DFT results

| Compound | Space group | Theory | abs. cross section per particle volume (small sphere in water, 400–700 nm) [μm²/μm³] | abs. cross section per particle volume (small sphere in water, 700–1350 nm) [μm²/μm³] |
|---|---|---|---|---|
| trigonal TiVGaC | P-3m1 | DFT (r2SCAN) | 13 | 4.6 |
| LaAu2AlSi | P4/nmm | DFT (r2SCAN) | 17 | 8.5 |